Computed values

Formula & Symmetry & System & Method & Ionization potential (IP) [eV] \\
\hline
wurtzite BeO & P6$_{3}$mc & (10-10) face & r2SCAN+rVV10 & 7.4 \\
tetragonal Mo2 O8 Th1 & I4/m & (103) face & r2SCAN meta-GGA & 8.9 \\